With r2SCAN ΔSCF on r2SCAN+rVV10 geometries, we obtain for an O atom (in a molecule with no bond to the surface; bonded to C; accepting an H bond from N) of intact adsorbed EtCOOH on β-Si3N4(0001) with 6.0 NH2 and 6.0 NH per nm² (coverage 0.67 per nm²) (remark: not checked against measurements) a core-level O 1s binding-energy shift relative to O bonded to C in gaseous EtCOOH of -2.38 eV, an initial-state part of the O 1s shift (relative to O bonded to C in gaseous EtCOOH) of -1.14 eV and a final-state (screening) part of the O 1s shift (relative to O bonded to C in gaseous EtCOOH) of -1.24 eV.
Calculations on an O atom (of a hydroxyl; neighbours Zn at 2.14 Å (which has 5 O), In at 2.18 Å (5 O), In at 2.36 Å (6 O), In at 2.50 Å (6 O); H at 0.978 Å; 0.98 Å from the defect) at interstitial H (charge +1; as a hydroxyl; nearest metals In at 2.3 Å, In at 2.5 Å, In at 2.6 Å, Zn at 2.7 Å and In at 2.8 Å) in amorphous indium gallium zinc oxide with an atomic ratio of In:Ga:Zn = 3:2:1 with HSE06 ΔSCF on r2SCAN geometries (remark: a learned potential made the glass; without the cell's charged background, about 0.2 eV higher per unit of positive charge) yield an oxygen 1s core-level binding energy minus its mean value in the film without defects of 1.21 eV.
With r2SCAN ΔSCF, we obtain for In on Ga's site next to Si on Ga's site in beta-Ga2O3 (space group C2/m) (charge +1, on the Ga site with 6 O at 1.94 to 2.07 Å and the Ga site with 4 O at 1.84 to 1.87 Å, atom: O with 1 Si at 1.64 Å, 1 Ga at 1.88 Å and 1 In at 2.16 Å, 1.6 Å from the defect) (remark: such values missed their lab check) an O 1s BE shift referenced to the same crystallographic site in the pristine host of 1.16 eV, an O 1s XPS chemical shift vs. the mean of all oxygen sites in the defect-free crystal of 1.28 eV, an initial-state term of ΔEB(O 1s) (defective minus perfect crystal, same site) of 0.86 eV and a core-hole screening component of the oxygen 1s XPS chemical shift vs. the same crystallographic site in the defect-free crystal of 0.30 eV.
Calculations on an O atom (bonded to 1 Al at 1.77 Å and 2 Zn at 1.88 to 2.02 Å; 2.8 Å from the defect's centre; 0.4 Å into the amorphous Al2O3 from the interface) at an O vacancy (charge 0; 0.1 Å into the amorphous Al2O3 from the interface) in a stack of amorphous Al₂O₃ film on amorphous InGaZn₄O₇ with HSE06 ΔSCF (remark: atoms' shifts narrowly missed their lab check; one small model of the interface; includes a wider rearrangement of the stack) yield an O 1s binding energy shift relative to the average inside the defect-free amorphous Al₂O₃ of -1.12 eV.
Calculations on an O atom (bonded to C, and to Hf of the surface; O-C 1.29 Å, O-surface Hf 2.13 Å) of intact adsorbed CoCp(CO)2 on bare monoclinic HfO2(-111) (coverage 0.76 per nm²) with PBEsol ΔSCF on r2SCAN+rVV10 geometries (remark: not checked against measurements) yield a core-level O 1s binding-energy shift (relative to O bonded to C in gaseous CoCp(CO)2) of -2.71 eV.
Calculations on an O atom (neighbours Ga at 1.86 Å (which has 3 O), Ga at 1.87 Å (4 O), Ga at 2.18 Å (4 O); 2.77 Å from the defect) at an O vacancy with one H 2.4 Å away (charge -1; as H on metal; the missing O was bonded to 2 Ga and 1 Zn; the metals nearest to the vacant site are Ga at 1.5 Å, Zn at 1.7 Å, Ga at 2.1 Å, Ga at 2.6 Å and Ga at 2.9 Å) in a-Ga-Zn-O (cation ratio Ga:Zn = 5:1) with LAK ΔSCF on r2SCAN geometries (remark: not checked against measurements; a learned potential made the glass; metals trap two of the electrons; without the cell's charged background, about 0.2 eV higher per unit of positive charge) yield an oxygen 1s core-level binding energy minus its mean value in the film without defects of -0.52 eV.
Calculations on a surface O atom (bonded to 2 La, and to Ta of the adsorbate; 0.1 Å below the adsorbate-free surface's top heavy atom) beside the adsorbed product of the step O-H* + Ta(NtBu)(NEt2)3 → O-Ta(NtBu)(NEt2)2* + HNEt2 on hydroxylated hexagonal La₂O₃(0001) surface at a coverage of 10.0 OH nm⁻² (surface coverage 0.83 nm⁻²) with r2SCAN ΔSCF on r2SCAN+rVV10 geometries (remark: its lab check passed, but had no case like this; one of several forms of this termination; the surface is metastable, as it has a lower form; the substrate's O line converged slowly; the product may have lower forms; a little less sure, as it converged slowly) yield an O 1s chemical shift referenced to the substrate's own O 1s line of 0.69 eV and a final-state (screening) contribution to the O 1s binding energy shift from the substrate line of 0.17 eV.
With HSE06 ΔSCF on r2SCAN+rVV10 geometries, we obtain for an O atom (in C4H10InO3; bonded to O and In; accepting an H bond from O) of the adsorbed product of the step O-InEt2* + O3 → O-InEt(OOOEt)* (earlier: InEt3 binds at O-H and loses Et as C2H6) on α-cristobalite SiO₂(101) slab with single (Q3) silanols at a coverage of 4.9 nm⁻² (surface coverage 0.61 nm⁻²) (remark: not checked against measurements; the product may have lower forms) an O 1s core-level shift (CLS) from O bonded to O in the free O₃ molecule of -3.89 eV.
With r2SCAN ΔSCF on HSE06 geometries, we obtain for an O atom (bonded to 1 Si at 1.64 Å and 1 Hf at 2.07 Å with an angle of 136°; 4.1 Å from the defect's centre; 0.9 Å into the amorphous HfO2 from the interface) at a Si dangling bond (backed by two Si and one O) with added OH (charge 0; 0.4 Å into the amorphous HfO2 from the interface) in a stack of HfO₂ on (001)-oriented Si (remark: atoms' shifts narrowly missed their lab check; one small model of the interface) an O 1s binding energy shift relative to the average inside the defect-free amorphous HfO₂ of 0.41 eV.
Calculations on an O atom (neighbours Ga at 1.84 Å (which has 4 O), Zn at 1.88 Å (4 O), In at 2.23 Å (4 O); 3.18 Å from the defect) at an O vacancy holding one H (charge -1; as H on metal; the missing O was bonded to 2 In and 1 Ga; nearest metals In at 2.0 Å, In at 2.1 Å, Ga at 2.1 Å, Zn at 2.7 Å and Zn at 3.2 Å) in amorphous indium gallium zinc oxide with an atomic ratio of In:Ga:Zn = 2:1:1 with LAK ΔSCF on r2SCAN geometries (remark: not checked against measurements; a learned potential made the glass; it may ionize in a larger cell; metals trap two of the electrons, and in HSE06 such forms are almost never as stable as charge +1; without the cell's charged background, about 0.2 eV higher per unit of positive charge) yield an oxygen 1s core-level binding energy minus its mean value in the film without defects of 0.02 eV.
With PBEsol ΔSCF on HSE06 geometries, we obtain for an O atom (bonded to 1 H at 1.01 Å and 2 Ge at 1.89 to 1.98 Å; bonded to the added H; 0.6 Å into the amorphous GeO2 from the interface) at interstitial H (charge +1; 1.0 Å into the amorphous GeO2 from the interface) in a stack of GeO₂ on (001)-oriented Ge (remark: atoms' shifts narrowly missed their lab check; one small model of the interface) an O 1s binding energy shift relative to the average inside the defect-free amorphous GeO₂ of 1.34 eV, an initial-state contribution to the O 1s core-level shift relative to the mean line position inside defect-free amorphous GeO₂ of 1.78 eV and a final-state contribution to the O 1s core-level shift relative to the mean line inside defect-free amorphous GeO₂ of -0.44 eV.
With LAK ΔSCF on r2SCAN geometries, we obtain for an O atom (neighbours Ga at 1.84 Å (which has 4 O), Ga at 1.89 Å (4 O), In at 2.35 Å (6 O), In at 2.54 Å (3 O); 3.66 Å from the defect) at an O vacancy holding one H (charge -1; as H on metal; the missing O was bonded to 1 In and 3 Ga; nearest metals Ga at 1.7 Å, Ga at 1.9 Å, Ga at 2.2 Å, In at 2.5 Å and Ga at 3.4 Å) in a-In-Ga-O (cation ratio In:Ga = 1:2) (remark: not checked against measurements; a learned potential made the glass; it may ionize in a larger cell; metals trap two of the electrons, and in HSE06 such forms are almost never as stable as charge +1; without the cell's charged background, about 0.2 eV higher per unit of positive charge) an oxygen 1s core-level binding energy minus its mean value in the film without defects of -0.19 eV.
Calculations on an O atom (bonded to 1 Si at 1.61 Å, 1 Zr at 2.16 Å and 1 Hf at 2.60 Å; 3.0 Å from the defect's centre; 0.3 Å into the amorphous SiO2 from the interface) at an O vacancy with added Cl (charge -1; 0.6 Å into the orthorhombic Hf0.5Zr0.5O2 from the interface) in a stack of orthorhombic Hf0.5Zr0.5O2(100) on amorphous SiO2 with HSE06 ΔSCF (remark: atoms' shifts narrowly missed their lab check; one small model of the interface; the alloy is an ordered stand-in) yield an O 1s binding energy shift with respect to the same atom without the defect of -0.55 eV.
With PBEsol ΔSCF on HSE06 geometries, we obtain for an O atom (bonded to 1 Ga at 1.85 Å, 1 Zn at 1.92 Å and 1 In at 2.12 Å; 2.8 Å from the defect's centre; 4.1 Å into the amorphous InGaZnO4 from the interface) at an O vacancy (charge +2; 2.2 Å into the amorphous InGaZnO4 from the interface) in a stack of amorphous SiO2 on amorphous InGaZnO4 (remark: atoms' shifts narrowly missed their lab check; one small model of the interface; includes a wider rearrangement of the stack; an unsure alignment; the defect has rebonded away from its first site) an O 1s binding energy shift relative to the average inside the defect-free amorphous InGaZnO₄ of 0.12 eV, an initial-state contribution to the O 1s core-level shift relative to the mean line position inside defect-free amorphous InGaZnO₄ of 0.05 eV and a final-state contribution to the O 1s core-level shift relative to the mean line inside defect-free amorphous InGaZnO₄ of 0.07 eV.
With r2SCAN ΔSCF on HSE06 geometries, we obtain for an O atom (bonded to 3 Al at 1.79 to 1.84 Å; 5.2 Å from the defect's centre; 3.1 Å into the amorphous Al2O3 from the interface at the Ga face (0001) of GaN) at an O vacancy (charge +2; 1.1 Å into the amorphous Al2O3 from the interface at the Ga face (0001) of GaN) in a stack of Al₂O₃-covered GaN(0001) (remark: atoms' shifts narrowly missed their lab check; one small model of the interface; the glass has partly ordered; includes a wider rearrangement of the stack) an O 1s binding energy shift relative to the average inside the defect-free amorphous Al₂O₃ of 0.57 eV.
With r2SCAN ΔSCF, we obtain for the O atom (of those within 4 Å) whose 1s level changes most at an O vacancy (charge 0) in amorphous indium gallium zinc oxide with an atomic ratio of In:Ga:Zn = 1:2:1 (remark: not checked against measurements; a learned potential made the glass; some sites include a lasting rearrangement of the glass) a mean core-level binding-energy shift ΔEB of O 1s (4 sites bonded to 1 In and 2 Ga, zero at the O average of the defect-free film) of 0.16 eV, an average O 1s binding energy shift of the 9 O atoms coordinated by 1 In, 1 Ga and 1 Zn, with respect to the O average in the defect-free film of -0.31 eV and an average O 1s binding energy shift of the 3 O atoms coordinated by 1 In, 1 Ga and 2 Zn, with respect to the O average in the defect-free film of -0.14 eV.
Calculations on an O atom (of a hydroxyl; neighbours Zn at 1.90 Å (which has 4 O), Zn at 2.06 Å (4 O), In at 2.32 Å (6 O); H at 1.008 Å; 1.01 Å from the defect) at interstitial H (charge +1; as a hydroxyl; nearest metals Zn at 2.4 Å, Zn at 2.6 Å, Zn at 2.8 Å, Ga at 2.9 Å and In at 3.0 Å) in amorphous indium gallium zinc oxide with an atomic ratio of In:Ga:Zn = 1:1:2 with LAK ΔSCF on r2SCAN geometries (remark: a learned potential made the glass; includes a lasting rearrangement of the glass; without the cell's charged background, about 0.2 eV higher per unit of positive charge) yield an oxygen 1s core-level binding energy minus its mean value in the film without defects of 1.59 eV.
Calculations on an O atom (neighbours Ga at 1.88 Å (which has 4 O), Zn at 1.97 Å (4 O), In at 2.22 Å (5 O), In at 2.33 Å (5 O); 2.85 Å from the defect) at interstitial H (charge -1; as H on metal; nearest metals In at 1.8 Å, Zn at 2.7 Å, In at 2.9 Å, In at 3.3 Å and Ga at 3.3 Å) in amorphous In-Ga-Zn oxide (In:Ga:Zn = 10:1:1) with LAK ΔSCF on r2SCAN geometries (remark: not checked against measurements; a learned potential made the glass; the structure isn't a minimum in HSE06; usually not the lowest form at this charge; without the cell's charged background, about 0.2 eV higher per unit of positive charge) yield an oxygen 1s core-level binding energy minus its mean value in the film without defects of 0.52 eV.
Calculations on an O atom (neighbours Ga at 1.78 Å (which has 4 O), Ga at 1.83 Å (4 O), Zn at 2.05 Å (4 O); 2.4 Å from the defect) at interstitial H (charge -1; as H on metal; nearest metals Zn at 1.7 Å, Zn at 1.7 Å, Ga at 2.6 Å, Ga at 3.0 Å and Zn at 3.6 Å) in amorphous In-Ga-Zn oxide (In:Ga:Zn = 1:3:2) with HSE06 ΔSCF on r2SCAN geometries (remark: not checked against measurements; a learned potential made the glass; usually not the lowest form at this charge; without the cell's charged background, about 0.2 eV higher per unit of positive charge) yield an oxygen 1s core-level binding energy minus its mean value in the film without defects of 0.31 eV.
With HSE06 ΔSCF on r2SCAN+rVV10 geometries, we obtain for an O atom (in C4H10AlO4; bonded to O and Al) of the adsorbed product of the step O-AlMe(OiPr)* + O3 → O-Al(OiPr)(OOOMe)* (earlier: AlMe2(OiPr) monomer binds at O-H and loses Me as CH4) on hydroxylated α-Al2O3(0001), with 15.3 bridging OH per nm² (coverage 0.73 per nm²) (remark: not checked against measurements; the product may have lower forms) an O 1s core-level shift (CLS) from O bonded to O in the free O₃ molecule of -5.41 eV.
Calculations on an O atom (bonded to 2 Hf at 1.89 to 2.07 Å with an angle of 144°; 0.0 Å from the defect's centre; 2.0 Å into the amorphous HfO2 from the interface) at an O dangling bond (backed by one Hf) (charge -1; 2.0 Å into the amorphous HfO2 from the interface) in a stack of a-HfO₂ on monolayer WS₂ with r2SCAN ΔSCF on HSE06+D3(BJ) geometries (remark: atoms' shifts narrowly missed their lab check; one small model of the interface) yield an O 1s binding energy shift with respect to the same atom without the defect of -1.53 eV.
With LAK ΔSCF on r2SCAN geometries, we obtain for an O atom (bonded to 2 W at 2.02 to 2.12 Å, 1 Zr at 2.17 Å and 1 La at 2.49 Å; bonded to the added La; 1.4 Å outside the electrode's outer plane that the polarization points towards) at La on Zr's site (2.7 Å into the orthorhombic Hf0.5Zr0.5O2 from the electrode's outer plane that the polarization points towards) in a stack of orthorhombic Hf₀.₅Zr₀.₅O₂ sandwiched between W(001) electrodes with 6.0 additional O atoms/nm² (remark: atoms' shifts narrowly missed their lab check; one small model of the interface; the stack has a lower, rebuilt form; includes a wider rearrangement of the stack; the shift's zero is unsure by a few tenths of an eV) an O 1s CLS referenced to the mean line 3 to 5.5 Å from the electrode in the orthorhombic Hf₀.₅Zr₀.₅O₂ without the defect of -0.23 eV.
Calculations on an O atom (bonded to 3 Zr at 2.10 to 2.26 Å and 1 Y at 2.25 Å; bonded to the added Y; 4.5 Å into the monoclinic ZrO2(010) from the electrode's outer plane) at Y on Zr's site (2.9 Å into the monoclinic ZrO2(010) from the electrode's outer plane) in a stack of stack of ZrO₂ (monoclinic, (010) orientation) between TiN(001) electrodes with its oxygen content raised by 5.5 atoms/nm² with LAK ΔSCF on r2SCAN geometries (remark: atoms' shifts narrowly missed their lab check; one small model of the interface; the shift's zero is unsure by a few tenths of an eV) yield an O 1s CLS vs. the average BE 3–5.5 Å from the metal in defect-free m-ZrO₂(010) of 0.20 eV.
Calculations on an O atom (of a hydroxyl; neighbours In at 2.28 Å (which has 7 O), In at 2.35 Å (6 O), In at 2.58 Å (4 O); H at 0.967 Å; 0.97 Å from the defect) at interstitial H (charge -1; as a hydroxyl; nearest metals In at 2.6 Å, In at 2.7 Å, In at 2.7 Å, In at 2.9 Å and In at 2.9 Å) in amorphous In2O3 with r2SCAN ΔSCF (remark: a learned potential made the glass; metals trap two of the electrons, and in HSE06 such forms are almost never as stable as charge +1; includes a lasting rearrangement of the glass; without the cell's charged background, about 0.2 eV higher per unit of positive charge) yield an oxygen 1s core-level binding energy minus its mean value in the film without defects of 0.79 eV.